DFT results

With rev-vdW-DF2, we obtain for Sb_Ti in Ti₅Si₃(0001) (Si/Ti-terminated, site depth 0.2 Å) (remark: not fully relaxed) a height of Sb above the clean surface's top atoms of -0.03 Å, a displacement of Sb from the lattice site of 0.28 Å, a distance from Sb to the nearest Si of 2.82 Å, a distance from Sb to the nearest Ti of 2.85 Å, a Bader charge of Sb of -0.53 e and a largest displacement of a host atom of 0.39 Å.

With rev-vdW-DF2, we obtain for the Si/Ti-terminated (131) surface of C54-type TiSi₂ containing one Sb-on-Ti point defect 4.6 Å deep (a < b < c setting) a height of Sb above the clean surface's top atoms of -4.42 Å, a displacement of Sb from the lattice site of 0.24 Å, a distance from Sb to the nearest Si of 2.68 Å, a distance from Sb to the nearest Ti of 3.12 Å, a Bader charge of Sb of 0.00 e and a largest displacement of a host atom of 0.42 Å.